As2GaIn3Sb2 [#25], +1% axial strain along [010] at fixed cross-section | GGA-PBEsol | strain energy: 0.578 meV per atom | σ (uniaxial, tension positive): 0.901 GPa